Calculated properties

## MoWSi4 (Cmmm)
GGA-PBE results
density of electronic states g(E) within roughly 0.4 eV on either side of the Fermi level: 0.131 states/eV per atom
VRH shear modulus G: 185.0 GPa
isotropic Young's modulus in the Voigt–Reuss–Hill (VRH) scheme: 429.9 GPa
max. Γ phonon freq. (computed cell): 428.9 cm-1
isotropically averaged Drude plasma energy: 2.527 eV
direction-averaged resistivity scaling figure of merit (ρ_0λ): 50.96 10⁻¹⁶ Ω m²

## Sc4Zr3O12 (R-3)
GGA-PBE results
ρ_calc: 4.601 g/cm³
mean nearest-neighbour distance: 2.076 Å
lattice parameter a: 5.388 Å
unit cell dimension c: 27.79 Å
mean nearest-neighbour (NN) distance of zirconium for a coordination number of 6: 2.123 Å
observed: a = 9.37, c = 8.71 Å (X-ray diffraction)